Computed values

1. orthorhombic NbTiSb [Pnma]: MS0 density of states within about 0.4 eV of the Fermi level 0.524 states/eV per atom, energy relative to the I4mm structure -39.09 meV/atom
2. orthorhombic NiPt2 [Immm], FM ordering: DFT-PBEsol density of states within about 0.4 eV of the Fermi level 1.544 states/eV per atom, spin polarisation near the Fermi level -24.26 %, largest spin moment on one atom 0.665 μB